Computed values

The reaction HfCp(NMe2)3 → C11H22HfN3* + H* (by C-H scission; HfCp(NMe2)3 = (cyclopentadienyl)tris(dimethylamido)hafnium) at a full inhibitor layer of aniline (bound by aniline → C6H6N* + ½ H2; 2.0 per nm²), less one molecule per cell, on bare tungsten(110) (1.48 nm² supercell) was studied in rev-vdW-DF2//r2SCAN+rVV10 (remark: not checked against measurements), where its energy change of reaction from isolated reactants to adsorbed products equals -3.35 eV. the reaction RuCp2* → Ru(Cp)* + (Cp)* on Ru(0001) precovered with 3.8 NH per nm² (1.59 nm² cell) was studied in optB88-vdW//rev-vdW-DF2 (remark: the same calculation in rev-vdW-DF2 missed its lab check on clean surfaces' barriers; the saddle is mainly another motion than the bond's breaking), where its energy barrier for the surface reaction from the adsorbed initial state equals 1.60 eV and its transition-state energy relative to the gas-phase reactant equals 0.72 eV. Within r2SCAN+rVV10, the etch step (*Si)3SiH + Cl2(g) → (*Si)3SiCl + HCl(g) (Cl2 replacing H) on Si(111):H with one H per top Si (1.15 nm² surface cell) (remark: this method missed its lab check on barriers; a lower path may exist) is found to have a reaction barrier with respect to the adsorbed reactant of 0.38 eV, an ETS − E_separated reactants of 0.15 eV, an ETS − E_products(ads) of 3.04 eV and an overall barrier including desorption (largest rise from any state to a later one) of 0.38 eV. the abstraction MoI4(g) + H(g) → MoI3(g) + HI(g) was studied in ωB97X-D3(BJ), where its length of the reacting Mo–I bond in the first reactant equals 2.53 Å, its Mayer's bond order for the reacting molybdenum-iodine bond in the first-listed reactant equals 1.28 and its Hirshfeld charge of Mo in the first reactant equals 0.34 e.